| formula | space group | method | me* (DOS) [mₑ] | effective density of states for electrons at room temperature [cm⁻³] | E_CB2 − E_CB1 [eV] | effective mass of holes [mₑ] | density of states effective mass of holes [mₑ] | effective density of states at the valence band edge at room temperature [cm⁻³] |
|---|---|---|---|---|---|---|---|---|
| SiAsSe3 | R-3 | r2SCAN+rVV10 | 1.8 | 6.2e+19 | 0.26 | 0.70 | 1.7 | 5.4e+19 |
| NaCl-type RbBr | - | r2SCAN+rVV10 | 0.38 | 5.8e+18 | 2.76 | 3.0 | 6.8 | 4.4e+20 |